Simulation summary

* SiO2 on Si0.75Ge0.25(001) pseudomorphic to Si, Si dangling bond (backed by two Si and one Ge, a model of the Pb1 centre) near the interface, 1.0 Å into the Si0.75Ge0.25 from interface 1, total charge 0, reaction: Si• + HF → Si-F + H: r2SCAN+rVV10 (remark: one path at one site in one model; an end point may not be fully relaxed; the path dips below its start; not checked against measurements) energy of the initial state relative to the neutral dangling bond alone and HF in the gas -0.39 eV